DFT results

| Formula | Theory | Remark | High-pressure-limit log₁₀(reaction efficiency per collision) at 100 °C | High-pressure-limit log₁₀(reaction efficiency per collision) at 200 °C | High-pressure-limit log₁₀(reaction efficiency per collision) at 300 °C | High-pressure-limit log₁₀(reaction efficiency per collision) at 400 °C |
|---|---|---|---|---|---|---|
| gas-phase addition W((CH3)3CN)2(N(CH3)2)2 + HCl → W((CH3)3CNH)((CH3)3CN)(N(CH3)2)2Cl | transition-state theory with Eckart tunneling on ωB97M-V//ωB97X-D3(BJ) | not checked against measurements; overstated, as the saddle lies below the reactants; may be far slower at low pressure | -0.8 | -1.6 | -2.1 | -2.4 |